{"formula": "amorphous In-Ga oxide (In:Ga = 2:1)", "case": "In atom (bonded to 5 O and 1 H; to 6 O without the defect; 2.30 Å from the defect) at an O vacancy holding two H (charge +2; as one H on metal and a hydroxyl; the missing O was bonded to 2 In and 2 Ga; nearest metals Ga at 1.9 Å, In at 2.2 Å, In at 2.3 Å, Ga at 3.3 Å and Ga at 3.5 Å)", "xc": "DFT (r2SCAN)", "remark": "such values missed their lab check, which had only other elements; a learned potential made the glass", "¹¹⁵In quadrupolar coupling constant C_Q [MHz]": 365, "EFG tensor asymmetry": 0.76}